Simulation summary

According to PBEsol on HSE06 geometries, a substitutional Ca impurity at the Al site adjacent to a substitutional Zn impurity at the Al site in AlN (charge -1, spin 1/2, about Cs symmetry, nucleus: Al with 4 N at 1.88 to 1.90 Å, 3.21 Å from the atom with the most spin) (remark: the isotropic part lacks core polarization) has an isotropic ²⁷Al hyperfine coupling a of 0.87 MHz and an axial ²⁷Al hyperfine coupling b (A∥ = a + 2b) of 0.53 MHz.